Computed values

1. CuNa2PS4 (I-4): HSEsol bulk modulus K 36 GPa
2. InZr3 (P63/mmc): PBEsol bulk modulus K 105 GPa